| Crystal | System | Functional | Remark | log10[k(250 °C)/s⁻¹] for the adsorbed precursor state reacting |
|---|---|---|---|---|
| amorphous SiO2 with 4.1 OH per nm² | reaction [CH3O3S]* + Hf(NMe2)4 → NMe2* + [CH3O3S]Hf(NMe2)3 (Hf(NMe2)4 = tetrakis(dimethylamido)hafnium) at a full inhibitor layer of methanesulfonic acid (bound by MeSO3H + OH* → CH3SO3* + H2O; 3.4 per nm²), less one molecule per cell,, 1.45 nm² cell, gas at 10 Pa | transition-state theory on optB88-vdW//r²SCAN+rVV10 | not checked against measurements; a higher saddle may lie on the way; an unconfirmed saddle; one patch of a glass that a learned potential made; the slab has a lower form; with estimated vibrations | 11.5 |